Simulation summary

We ran DFT-r2SCAN on a neutral Ta-on-Hf antisite in HfTaC2 in R-3m (28-atom cell) and found that its mean density of states in a window of roughly ±0.4 eV centred on E_F is 0.262 states/eV per atom.
When YHf3 in Imm2 is calculated with DFT-PBEsol, the mean density of states in a window of roughly ±0.4 eV centred on E_F is 0.933 states/eV per atom, the Drude plasma energy ħω_p averaged over directions is 3.175 eV, the orientationally averaged ρλ figure of merit is 19.54 10⁻¹⁶ Ω m² and the ΔH_mix from the P63/mmc end members Y and Hf is 105.9 meV atom⁻¹.
When a substitutional Sb impurity at the As site (Sb_As) (next to 1 Ga and 3 In) in In5GaN3As3 in P31m (site fraction 1/9) is calculated with DFT (LDA), the mean density of states in a window of roughly ±0.4 eV centred on E_F is 0.247 states/eV per atom.
We ran DFT (LDA) on fcc yttrium in Fm-3m and found that its mean density of states in a window of roughly ±0.4 eV centred on E_F is 1.711 states/eV per atom.
We ran DFT-r2SCAN on a substitutional Ta impurity at the Ti site (Ta_Ti) in ordered Zr0.5Ti0.5Si in Pmn2_1 (x_Ta = 25%) and found that its mean density of states in a window of roughly ±0.4 eV centred on E_F is 0.362 states/eV per atom.
When a substitutional Hg impurity at the Al site (Hg_Al) (next to 6 Al and 6 W) in HfW3Al2C2 in P3m1 (site fraction 1/8) is calculated with DFT (LDA), the mean density of states in a window of roughly ±0.4 eV centred on E_F is 0.432 states/eV per atom.
We ran PBE+D3(BJ) on P substituting for Se (site 3 of 3) in Hf4Se3Te5 in P3m1 (16.7% P) and found that its mean density of states in a window of roughly ±0.4 eV centred on E_F is 0.305 states/eV per atom.
When TiMoCS in P-6m2 is calculated with DFT-PBE, the mean density of states in a window of roughly ±0.4 eV centred on E_F is 0.497 states/eV per atom.
When Au substituting for Ag in W4Ag in I4/mmm (1 in 5) is calculated with DFT-PBEsol, the mean density of states in a window of roughly ±0.4 eV centred on E_F is 0.814 states/eV per atom.
When PtSTe in P3m1 is calculated with DFT (LDA), the mean density of states in a window of roughly ±0.4 eV centred on E_F is 0.280 states/eV per atom.
When a substitutional Nb impurity at the Hf site (Nb_Hf) in D023 hafnium trialuminide (x_Nb = 25%) is calculated with RPBE, the mean density of states in a window of roughly ±0.4 eV centred on E_F is 0.320 states/eV per atom.
We ran DFT (LDA) on a substitutional Ga impurity at the Pb site (Ga_Pb) in PbSiGe2 in P-4m2 (x_Ga = 25%) and found that its mean density of states in a window of roughly ±0.4 eV centred on E_F is 0.184 states/eV per atom.
We ran DFT-r2SCAN on Zr2Ta5C7 in P-1 and found that its mean density of states in a window of roughly ±0.4 eV centred on E_F is 0.280 states/eV per atom.
When a neutral As-on-Sb antisite (site 1 of 2) in Ga3AsSb2 in P3m1 (under +3% of biaxial strain in the (0001) plane ({111} on the underlying cubic axes), 24-atom cell) is calculated with DFT-PBE (remark: doubtful), the mean density of states in a window of roughly ±0.4 eV centred on E_F is 0.045 states/eV per atom.
We ran DFT (LDA) on a substitutional Cl impurity at the Se site (Cl_Se) (site 3 of 3) in ordered CuTe0.5Se0.5 in P3m1 (x_Cl = 16.7%) and found that its mean density of states in a window of roughly ±0.4 eV centred on E_F is 0.403 states/eV per atom.
We ran DFT-PBEsol on neutral O at an interstitial site (O_i) in PdZnAl6 in Pmmm (cell size N_atoms = 32) and found that its mean density of states in a window of roughly ±0.4 eV centred on E_F is 0.342 states/eV per atom.
We ran PW91 on a substitutional Ca impurity at the Y site (Ca_Y) in YHfC4 in Pmmm (x_Ca = 16.7%) and found that its mean density of states in a window of roughly ±0.4 eV centred on E_F is 0.213 states/eV per atom.
When ordered PdTe0.5S1.5 in P2_1 is calculated with PW91, the mean density of states in a window of roughly ±0.4 eV centred on E_F is 0.594 states/eV per atom.
When Ta3Pb in Pm-3n is calculated with DFT (LDA) (remark: doubtful), the mean density of states in a window of roughly ±0.4 eV centred on E_F is 0.888 states/eV per atom.
We ran rev-vdW-DF2 on In substituting for Nb (site 2 of 2) in Nb2WMoS8 in Pmm2 (1 in 4) (remark: doubtful: the cells may differ in a second way, such as a distortion that only some of them made, so their differences needn't come from the stated change) and found that its mean density of states in a window of roughly ±0.4 eV centred on E_F is 0.292 states/eV per atom.
When a neutral vacancy on the Mo sublattice (v_Mo) in VMoN2 in P-3m1 (cell size N_atoms = 36) is calculated with DFT-PBEsol, the mean density of states in a window of roughly ±0.4 eV centred on E_F is 0.440 states/eV per atom.
We ran DFT-r2SCAN on SnBiSbTe4 in C2/m and found that its mean density of states in a window of roughly ±0.4 eV centred on E_F is 0.374 states/eV per atom.
When neutral C at an interstitial site (C_i) in ordered Ca0.75Sr0.25 in Pm-3m (cell size N_atoms = 32) is calculated with DFT-PBEsol, the mean density of states in a window of roughly ±0.4 eV centred on E_F is 1.169 states/eV per atom.
When AgLi3 in Fm-3m is calculated with PBE+D3, the mean density of states in a window of roughly ±0.4 eV centred on E_F is 0.356 states/eV per atom.